First-principles data

CsLiPuBr6 in P-31c was studied in r2SCAN+U, where its Vzz at the Cs nucleus equals -5.24 ×10²¹ V/m², its η of the EFG at Cs equals 0.00, its magnitude of CQ(Cs) equals 0.435 MHz, its maximum cesium nuclear quadrupole resonance (NQR) frequency equals 0.093 MHz, its Vzz at the Li nucleus equals -0.009 ×10²¹ V/m² and its η of the EFG at Li equals 0.00.

AgSn2Se4 in Fd-3m was studied in r2SCAN+rVV10, where its Vzz at the Ag nucleus equals 0.00 ×10²¹ V/m², its Vzz at the Sn nucleus equals -1.39 ×10²¹ V/m², its η of the EFG at Sn equals 0.00, its Vzz at the Se nucleus equals -2.92 ×10²¹ V/m² and its η of the EFG at Se equals 0.00.